amorphous InGaZnO4 of low density (5.24 g/cm³), Ga atom (bonded to 5 O; 3.06 Å from the defect) at interstitial H (charge +1; as a hydroxyl; nearest metals In at 2.6 Å, In at 2.6 Å, In at 2.9 Å, Ga at 3.1 Å and In at 3.1 Å)
functional: DFT (r2SCAN)
remark: not checked against measurements; a learned potential made the glass; without the cell's charged background, about 0.2 eV higher per unit of positive charge; with the core hole its sign may differ
initial-state Ga 1s binding-energy shift (relative to its element's mean in the defect-free film): -0.30 eV
initial-state Ga 1s binding-energy shift (relative to the same atom without the defect): 0.07 eV